First-principles data

## tetragonal intermetallic Mg2Pd3Zn (P4/mmm, #123)
DFT-r2SCAN results
calculated band gap: 0.00 eV